DFT results

compound, symmetry, case, method, remark, result
vanadium nickel arsenide (VNi5As), P4/mmm, -, HSE, doubtful, ΔE_f -0.2 eV atom⁻¹
ordered Hg0.4Cd0.6Te, R3m, "+2% (11-20) biaxial strain, out-of-plane dimension fixed", HSE, -, average nearest-neighbour interatomic distance 2.873 Å; smallest first-neighbour distance of cadmium 2.872 Å; longest Cd bond length in the first coordination shell 2.893 Å